First-principles data

Crystal & Symmetry & Functional & Remark & Result \\
\hline
HfN3NbTa & Cm & MACE-MPA-0 (machine-learned potential) & without LO-TO splitting & ω_max(Γ) 636 cm⁻¹ \\
molybdenum mononitride (MoN) & P6_3/mmc & LDA (VWN) & - & mean density of states in a window of roughly ±0.2 eV centred on EF 0.395 states/eV per atom \\